Calculated properties

[r²SCAN] InP [F-43m], Ga on P's site at the In core of the 90° Shockley partial, Burgers vector 1/6⟨112⟩, line along ⟨110⟩, glide plane (111), core structure: glide set, with the double-period reconstruction, one defect per 16.7 Å of line: nearest-neighbour distance of Ga in the bulk, charge state -1 = 2.56 Å, Löwdin partial charge of Ga in the bulk for the -1 charge state = -0.45 e, Hirshfeld magnetic moment of Ga in the bulk in charge state -1 = 0.24 Bohr magnetons
[PBEsol on rescaled r2SCAN geometries] cobalt monosilicide [P2₁3, No. 198], isolated [110] wire in vacuum, 1.35 nm in diameter,, 84 atoms per repeat, as Co42Si42: electronic density of states at the Fermi energy, N(EF) = 0.590 states/(eV atom)
[TASK] an N vacancy with added 2 H near the interface of Al2O3 on GaN(0001), 4.1 Å into the GaN from interface 1, the Ga face, (0001), of GaN against Al2O3 (remark: one site in one model; shallow levels aren't counted): thermodynamically stable charge state for EF at the GaN valence band maximum = 3 e, stable charge state for the Fermi level at the GaN conduction band minimum = -1 e
[r2SCAN+rVV10] bare Ir(111), band of the bend of IrH bonded to 9 Ir (the higher in wavenumber of 2 such; one mode per cell) at the reacting site after the step H2O → OH* + H* (H2O dissociates at a bond to H), 1.0 nm² cell (remark: such values missed their lab check in r2SCAN+rVV10; the product may have lower forms): wave number (harmonic) = 550 cm⁻¹, harmonic wavenumber with deuterium substituted for hydrogen = 389 cm⁻¹
[HSE] hafnon (hafnium(IV) silicate), aluminum replacing silicon complexed with phosphorus replacing silicon (Al_Si–P_Si), charge -1, spin 1/2, about C1 symmetry, nucleus: O with 1 P at 1.68 Å and 2 Hf at 2.12 to 2.20 Å, 1.68 Å from the atom with the most spin (remark: this charge is never the stable one): integrated p spin density inside the atomic PAW sphere = 0.124 electrons
[HSE06 on r2SCAN geometries] amorphous InGaZnO_x (In/Ga/Zn molar ratio 5/1/6), O atom (neighbours Zn at 1.92 Å (which has 4 O), Zn at 1.96 Å (4 O), Zn at 2.01 Å (4 O), Ga at 2.10 Å (3 O); 3.09 Å from the defect) at an O vacancy holding one H (charge -1; as H on metal; the missing O was bonded to 2 In and 1 Ga; nearest metals Ga at 1.6 Å, In at 1.7 Å, In at 2.4 Å, Zn at 3.3 Å and Zn at 3.7 Å) (remark: such values missed their lab check; a learned potential made the glass; it may ionize in a larger cell; metals trap two of the electrons, and in HSE06 such forms are almost never as stable as charge +1): ¹⁷O quadrupolar coupling constant C_Q = 1.77 MHz, ηQ = 0.52
[r²SCAN] amorphous In-Ga oxide (In:Ga = 1:1), In atom (bonded to 6 O; to 5 O without the defect; 2.46 Å from the defect) at interstitial H (charge +1; as a hydroxyl; nearest metals In at 2.5 Å, In at 2.6 Å, In at 2.7 Å, Ga at 2.8 Å and Ga at 2.8 Å) (remark: not checked against measurements; a learned potential made the glass; includes a lasting rearrangement of the glass; without the cell's charged background, about 0.2 eV higher per unit of positive charge; with the core hole its sign may differ): In 1s XPS binding energy shift (initial-state approximation) referenced to the mean of all In sites in the defect-free film = 0.51 eV, initial-state In 1s core-level shift (CLS) from the same atom's binding energy in the pristine structure = 0.24 eV
[harmonic transition-state theory on RPBE//rev-vdW-DF2] cleavage of CoH(PF₃)₄* into Co(PF₃)₄* + H* on a CoSi₂(111) slab terminated by Si and pre-covered by 2.7 N(CH₃)₂ per nm², 1.49 nm² cell (remark: may be too fast, as any rise to the separated fragments isn't counted; the reactant is unbound in this method, so this means little): decadic logarithm of the forward rate coefficient in s⁻¹ at 200 °C = 9.2, decadic logarithm of the forward rate coefficient in s⁻¹ at 300 °C = 9.9, decadic logarithm of the forward rate coefficient in s⁻¹ at 400 °C = 10.4
[r2SCAN on HSE06 geometries] corundum (aluminium oxide), calcium replacing aluminum complexed with zirconium replacing aluminum (Ca_Al–Zr_Al), charge +1, spin 1/2, about C1 symmetry, nucleus: O with 4 Al at 1.86 to 1.98 Å, 2.61 Å from the atom with the most spin: quadrupolar coupling constant χ of oxygen-17 = 1.89 MHz, Voronoi spin population of the atom = 0.035 electrons
[DD-RSH-CAM] alpha-arsenic(III) selenide, tungsten replacing arsenic (W_As), on the 4e site with 3 Se neighbours at a mean 2.43 Å (remark: a lower state may be missing): maximum stable charge state, q_max = 2 e, lowest stable charge state = -1 e
[PBEsol on HSE06 geometries] monoclinic ZrO2 [P21/c], N on O's site next to Sr on Zr's site, charge +2, spin 1/2, on the O site with 3 Zr at a mean 2.09 Å, about C1 symmetry, nucleus: Sr with 7 O at 2.28 to 3.05 Å, part of the defect, 3.39 Å from the atom with the most spin: ⁸⁷Sr QCC (eQV_zz/h) = 125 MHz, Voronoi spin population of the atom = 0.002 electrons
[r2SCAN+rVV10] single Hf adatom on 1L h-BN (remark: this method missed its lab check on barriers): activation energy for adatom hopping along the easiest direction = 0.166 eV